DFT results

crystal; symmetry; theory; density of states within about 0.2 eV of the Fermi level [states/eV per atom]
tetragonal MoGeSi; #129; PBE; 0.127